Zr2PtNi2 (P4/mbm), Pd substituting for Pt, 1 in 6 by BEEF-vdW → substitution energy E_sub 0.7 eV
tetragonal AuAg2Sn (P4/mmm, tetragonal), Mg(Ag), 1 in 16 by r2SCAN (remark: doubtful) → substitution energy E_sub -0.8 eV